DFT results

At the r2SCAN meta-GGA level, Sc3HfZn8 in P3m1, trigonal shows a mean Bader charge (Sc) of 1.43 e, a mean Bader charge (Hf) of 1.01 e and a mean Bader charge (Zn) of -0.66 e.
At the r2SCAN meta-GGA level, ScMgRu in Cmcm, orthorhombic shows a mean Bader charge (Sc) of 1.45 e, a mean Bader charge (Mg) of 1.35 e and a mean Bader charge (Ru) of -2.80 e.
At the r2SCAN+U level, MgCo3MnO8 in C2, monoclinic shows a mean Bader charge (Mg) of 1.78 e, a mean Bader charge (Co) of 1.54 e, a mean Bader charge (Mn) of 2.01 e and a mean Bader charge (O) of -1.05 e.
At the r2SCAN meta-GGA level, Ag3GeP7 in P21/m, monoclinic shows a mean Bader charge (Ag) of 0.16 e, a mean Bader charge (Ge) of 0.50 e and a mean Bader charge (P) of -0.14 e.
According to r2SCAN+rVV10, C2H6Ag2N12 in C2/c, monoclinic has a mean Bader charge (Ag) of 0.67 e, a mean Bader charge (C) of 1.49 e, a mean Bader charge (N) of -0.57 e and a mean Bader charge (H) of 0.42 e.
According to r2SCAN meta-GGA, NbFeNi in Imma, orthorhombic has a mean Bader charge (Nb) of 0.88 e, a mean Bader charge (Fe) of -0.21 e and a mean Bader charge (Ni) of -0.67 e.
At the r2SCAN+rVV10 level, TlCaLaBr6 in P-31c, trigonal shows a mean Bader charge (Tl) of 0.73 e, a mean Bader charge (Ca) of 1.56 e, a mean Bader charge (La) of 2.02 e and a mean Bader charge (Br) of -0.72 e.
According to r2SCAN meta-GGA, Ti2Pd2Au3 in C2/m, monoclinic has a mean Bader charge (Ti) of 1.58 e, a mean Bader charge (Pd) of -0.44 e and a mean Bader charge (Au) of -0.76 e.
At the r2SCAN+rVV10 level, C20H40Cl2CoN8O6 in P-1, triclinic shows a mean Bader charge (N) of -1.32 e, a mean Bader charge (H) of 0.23 e, a mean Bader charge (Co) of 1.40 e, a mean Bader charge (C) of 0.44 e, a mean Bader charge (O) of -1.25 e and a mean Bader charge (Cl) of -0.77 e.
According to r2SCAN meta-GGA, MgPt5Te in P4/mmm, tetragonal has a mean Bader charge (Mg) of 1.67 e, a mean Bader charge (Pt) of -0.46 e and a mean Bader charge (Te) of 0.62 e.
According to r2SCAN meta-GGA, MgTiIn in Pmmn, orthorhombic has a mean Bader charge (Mg) of 1.17 e, a mean Bader charge (Ti) of 0.56 e and a mean Bader charge (In) of -1.74 e.
At the r2SCAN meta-GGA level, Na3In3HfS8 in R-3m, rhombohedral shows a mean Bader charge (Na) of 0.87 e, a mean Bader charge (In) of 1.48 e, a mean Bader charge (Hf) of 2.31 e and a mean Bader charge (S) of -1.17 e.
At the r2SCAN+rVV10 level, Tl5GaBr6 in C2/m, monoclinic shows a mean Bader charge (Tl) of 0.67 e, a mean Bader charge (Ga) of 0.67 e and a mean Bader charge (Br) of -0.67 e.
According to r2SCAN meta-GGA, Y(TeO3)F in P21/m has a mean Bader charge (Y) of 2.36 e, a mean Bader charge (Te) of 2.34 e, a mean Bader charge (O) of -1.29 e and a mean Bader charge (F) of -0.83 e.
According to r2SCAN meta-GGA, Sr2CaAu4Sn3 in P-4m2, tetragonal has a mean Bader charge (Sr) of 1.44 e, a mean Bader charge (Ca) of 1.36 e, a mean Bader charge (Au) of -1.13 e and a mean Bader charge (Sn) of 0.10 e.
According to r2SCAN meta-GGA, Mg4Pd5Sn in P4/mmm, tetragonal has a mean Bader charge (Mg) of 1.58 e, a mean Bader charge (Pd) of -1.37 e and a mean Bader charge (Sn) of 0.50 e.
According to r2SCAN meta-GGA, rock salt indium monoselenide has a mean Bader charge (In) of 0.89 e and a mean Bader charge (Se) of -0.89 e.
According to r2SCAN meta-GGA, Sr2PdZn4Ge3 in P-4m2, tetragonal has a mean Bader charge (Sr) of 1.39 e, a mean Bader charge (Pd) of -0.70 e, a mean Bader charge (Zn) of 0.10 e and a mean Bader charge (Ge) of -0.83 e.
According to r2SCAN meta-GGA, ScNiC in P42/mmc, tetragonal has a mean Bader charge (Sc) of 1.73 e, a mean Bader charge (Ni) of -0.08 e and a mean Bader charge (C) of -1.65 e.
At the r2SCAN meta-GGA level, YCo5Ga7 in Imm2, orthorhombic shows a mean Bader charge (Y) of 1.64 e, a mean Bader charge (Co) of -0.28 e and a mean Bader charge (Ga) of -0.03 e.
According to r2SCAN+rVV10, AuS3Br in P1, triclinic has a mean Bader charge (Au) of 0.23 e, a mean Bader charge (S) of 0.05 e and a mean Bader charge (Br) of -0.40 e.
According to r2SCAN+U, Ca2Cu3O4Br2 in I4/mmm, tetragonal has a mean Bader charge (Ca) of 1.60 e, a mean Bader charge (Cu) of 1.13 e, a mean Bader charge (O) of -1.25 e and a mean Bader charge (Br) of -0.80 e.
According to r2SCAN+rVV10, ordered Sr1.5Ca0.5Pd in C2/m, monoclinic has a mean Bader charge (Sr) of 0.88 e, a mean Bader charge (Ca) of 0.94 e and a mean Bader charge (Pd) of -1.78 e.
At the r2SCAN meta-GGA level, Ti2AgN in Cmcm, orthorhombic shows a mean Bader charge (Ti) of 1.42 e, a mean Bader charge (Ag) of -0.89 e and a mean Bader charge (N) of -1.94 e.
At the r2SCAN meta-GGA level, Rb4Hf5O12 in P-3m1, trigonal shows a mean Bader charge (Rb) of 0.82 e, a mean Bader charge (Hf) of 2.65 e and a mean Bader charge (O) of -1.38 e.
At the r2SCAN+rVV10 level, K2GeBr4 in Fdd2, orthorhombic shows a mean Bader charge (K) of 0.85 e, a mean Bader charge (Ge) of 0.98 e and a mean Bader charge (Br) of -0.67 e.
At the r2SCAN+rVV10 level, NaOsH2Cl8 in C2/m shows a mean Bader charge (Na) of 0.89 e, a mean Bader charge (Os) of 1.73 e, a mean Bader charge (H) of 0.36 e and a mean Bader charge (Cl) of -0.42 e.
At the r2SCAN+rVV10 level, KNa2LiBr4 in Cmcm, orthorhombic shows a mean Bader charge (K) of 0.85 e, a mean Bader charge (Na) of 0.87 e, a mean Bader charge (Li) of 0.89 e and a mean Bader charge (Br) of -0.87 e.
According to r2SCAN+rVV10, Cd2PbAs2 in P-3m1 has a mean Bader charge (Cd) of 0.52 e, a mean Bader charge (Pb) of 0.77 e and a mean Bader charge (As) of -0.90 e.
At the r2SCAN meta-GGA level, TiAg4 in I4/m, tetragonal shows a mean Bader charge (Ti) of 1.36 e and a mean Bader charge (Ag) of -0.34 e.
According to r2SCAN meta-GGA, GdFe2B2 in I4/mmm has a mean Bader charge (Gd) of 1.58 e, a mean Bader charge (Fe) of 0.17 e and a mean Bader charge (B) of -0.96 e.
At the r2SCAN meta-GGA level, Y2Pt3InSi4 in P-4m2, tetragonal shows a mean Bader charge (Y) of 1.78 e, a mean Bader charge (Pt) of -2.07 e, a mean Bader charge (In) of 0.37 e and a mean Bader charge (Si) of 0.57 e.